Calculated properties

PET-OMat-S (machine-learned potential) predicts that WMo5N6 (C2/m) (remark: without LO-TO splitting) has a top zone-centre optical mode of 598 cm^-1.

HSE06@PBE predicts that AgLiTa₂O₆ (Cmmm, no. 65) (at 12 GPa) has a computed E_g^dir of 3.184 eV.